With RPBE on r2SCAN geometries, we obtain for Co diffusing by the vacancy mechanism in pentatitanium trisilicide [P6_3/mcm] (on the Ti sublattice, in a pair with one Ti vacancy) a transition-state cobalt magnetic moment of 0.73 Bohr magnetons. Calculations on a Co dopant on a C site (Co_C) in vanadium aluminium carbide [P6_3/mmc] with r2SCAN yield a Co magnetic moment of 0.0 Bohr magnetons, a defect relaxation volume of 11.9 Å3 and a shortest Co-V interatomic distance of 2.06 angstrom.